With OFR2, we obtain for Cs2SnH6 (P-3m1) (remark: doubtful) a hole effective mass (harmonic mean over directions) of 1.084 m₀.
With DFT-PBEsol, we obtain for AgAuPbO2 (C2/c) a hole effective mass (harmonic mean over directions) of 0.510 m₀, an isotropic shear modulus μ (Hill approximation) of 14.81 GPa, a Young's modulus E in the Hill approximation of 40.73 GPa, a ν_VRH of 0.375, an isotropic aggregate V_P of 2.657 km/s and a transverse acoustic velocity v_T in polycrystalline form of 1.188 km/s.
Calculations on HgMg3TeSe3 (R3m) with DFT-PBEsol yield a hole effective mass (harmonic mean over directions) of 0.305 m₀, an isotropic shear modulus μ (Hill approximation) of 13.80 GPa, a Young's modulus E in the Hill approximation of 37.52 GPa, a maximum zone-centre vibrational frequency of the computational cell of 285.2 cm⁻¹, an enthalpy of mixing ΔH_mix from the P-43m end members HgMg3Se4 and HgMg3Te4 of 11.50 meV atom⁻¹ and a ν_VRH of 0.360.
Calculations on Ba3Bi2O5Se (P4/mmm) with rMGGAC yield a hole effective mass (harmonic mean over directions) of 0.209 m₀.
With DFT (r2SCAN), we obtain for NaLi3Sr2O4 (Cm) (remark: doubtful) a hole effective mass (harmonic mean over directions) of 1.748 m₀.
With r2SCAN+D3(BJ), we obtain for InSc3SeTe5 (R3m) a hole effective mass (harmonic mean over directions) of 0.296 m₀.
With DFT (r2SCAN), we obtain for La2ZnPtO6 (R-3) a hole effective mass (harmonic mean over directions) of 1.929 m₀.
Calculations on Al4AsSb3 (I-42m) with PBEsol+D3 yield a hole effective mass (harmonic mean over directions) of 0.189 m₀.
With vdW-DF-cx, we obtain for SrYAuS3 (Cmcm) a hole effective mass (harmonic mean over directions) of 0.520 m₀.
With SOGGA, we obtain for Cs2SCl4IBr (I4mm) a hole effective mass (harmonic mean over directions) of 1.266 m₀.
With mBEEF, we obtain for LiScSSe (P3m1) a hole effective mass (harmonic mean over directions) of 0.480 m₀.
With r2SCAN+rVV10, we obtain for Zn3Mg2STe4 (R3m) a hole effective mass (harmonic mean over directions) of 0.344 m₀.
With LDA (VWN), we obtain for CaAlGeH (P3m1) a hole effective mass (harmonic mean over directions) of 0.315 m₀.
With r2SCAN+rVV10, we obtain for NaBe4P3 (R-3m) a hole effective mass (harmonic mean over directions) of 0.435 m₀.
Calculations on AgMgSbO4 (I-4) with HISS (remark: doubtful) yield a hole effective mass (harmonic mean over directions) of 4.907 m₀.
Calculations on Sr2HgO2Br2 (C2/m) with DFT (r2SCAN) (remark: doubtful: two programs disagree under PBEsol) yield a hole effective mass (harmonic mean over directions) of 2.630 m₀.